Computed values

[HISS] Ba₃SrPt (R3̄m, no. 166), Ca atom occupying a Sr lattice site (Ca_Sr), 1 of 7 replaced: electronic density of states near the Fermi level (within about 0.4 eV) = 0.636 states/eV per atom
[PBEsol] ZnC₄H₄O₄ (C2, no. 5), N atom occupying a C lattice site (N_C) (3-fold site), 1 of 16 replaced: substitutional energy = 3.49 eV
[PBEsol+DMFT] MgMn₂Cl₆ (C2/m, no. 12), freestanding sheet, 2L (remark: not the ground state): computed energy gap = 5.33 eV
[r2SCAN+rVV10] Mg₂NiO₃ (112̄0) (P3̄m1, no. 164), thickness t = 7.5 Å: largest on-site spin moment = 1.673 μ_B
[PBEsol] Ni₂V₂O₇ (C2/m, no. 12): magnetic moment per atom = 0.36 Bohr magnetons per atom
[HISS] Ca₂PdCuAl₄ (010) (Amm2, no. 38), thickness t = 8.3 Å (remark: doubtful: it includes the strain energy of another functional's geometry): γ_surf = 1.27 J m-2
[r²SCAN] Pt₄Au (101) (I4/m, no. 87), thickness t = 10.0 Å: nearest-neighbor distance averaged over all atoms = 2.664 Å, film thickness t from the outermost nuclear positions = 8.765 Å, smallest interatomic separation = 2.605 Å
[MACE-MPA-0 (machine-learned potential)] V₂WCr₃ (100) (Cmmm, no. 65), thickness t = 8.3 Å: γ_surf = 2.91 J m-2